First-principles data

According to transition-state theory with Eckart tunneling on PW6B95-D3(BJ)//ωB97X-D3(BJ), the gas-phase reaction Pt(acac)2 + NH₂ → Pt(CH₃C(O)CHC(CH₂)O)(acac) + NH₃ (acac: acetylacetonate) (remark: not checked against measurements) has a log10 of the rate constant in cm³ molecule⁻¹ s⁻¹ (100 °C, high-pressure limit) of -14.9, a log10 of the rate constant in cm³ molecule⁻¹ s⁻¹ (200 °C, high-pressure limit) of -14.5, a log10 of the rate constant in cm³ molecule⁻¹ s⁻¹ (300 °C, high-pressure limit) of -14.2 and a log10 of the rate constant in cm³ molecule⁻¹ s⁻¹ (400 °C, high-pressure limit) of -14.0.